Simulation summary

RPBE on r2SCAN geometries run on Ta2C (P-3m1), Y migration by the vacancy mechanism, on Ta's site, paired with a vacancy of Ta (remark: the same calculation in r2SCAN missed its lab check) finished: diffusion activation energy at constant vacancy concentration = 2.97 eV
DFT-r2SCAN run on IrO2 (P4_2/mnm), vacancy-assisted cobalt migration, on Ir's site, paired with a vacancy of Ir (remark: this method missed its lab check; a lower path may be missing) finished: diffusion activation energy at constant vacancy concentration = 4.29 eV